[MVS] scandium silver selenide ScAgSe2 in No. 164, (10-10) face, film 10.0 angstroms in thickness: ionization energy = 5.83 eV
[r²SCAN] barium chromium oxide Ba3Cr2O8 in No. 166, calcium-on-barium substitution (6-fold site), substituted fraction x = 1/6 (remark: doubtful: the cells may differ in a second way, such as a distortion that only some of them made, so their differences needn't come from the stated change): density of states within about 0.4 eV of the Fermi level = 0.255 states/eV per atom
[HSE06] Y-Sc-Pd-Sn compound YScPd4Sn2 in No. 166: density of states within about 0.4 eV of the Fermi level = 0.370 states/eV per atom
[r²SCAN+D3(BJ)-ATM+SOC] HfTi2N2 in Immm, (100) surface, 9.3 Å film (remark: doubtful: it includes the strain energy of another functional's geometry): surface energy = 3.23 J/m2
[r²SCAN] potassium palladium fluoride K2PdF4 in No. 123: computed gap between filled and empty levels = 1.770 eV
[PBEsol] beta-MoB2: density of states within about 0.4 eV of the Fermi level = 0.289 states/eV per atom
[PBEsol] Al6BAs7 in No. 160, gallium-on-aluminum substitution (site 2 of 6), substituted fraction x = 1/24: computed widest gap near the Fermi level = 0.324 eV, computed gap between filled and empty levels = 0.324 eV
[HSE06] LaP2 in Cc, Sr substituting for La (site 3 of 4), 1 in 8 (remark: doubtful: it includes the strain energy of another functional's geometry): substitution energy = 2.10 eV
[HSE06] cobalt nickel boride Co3NiB4 in No. 8 (remark: doubtful: it includes the strain energy of another functional's geometry): energy of formation = -0.13 eV/atom
[r²SCAN+rVV10] CaGe2As2 in R-3m, sheet, 1 layer: energy of formation = -0.36 eV/atom
[HSE06] GaAl3B2As6 in No. 156, selenium-on-arsenic substitution (site 3 of 6), substituted fraction x = 1/24: computed widest gap near the Fermi level = 0.735 eV, computed gap between filled and empty levels = 0.000 eV
[PBEsol] Cu-In-Bi compound CuIn2Bi2 in No. 15, neutral interstitial indium, 30-atom simulation cell: density of states within about 0.4 eV of the Fermi level = 0.392 states/eV per atom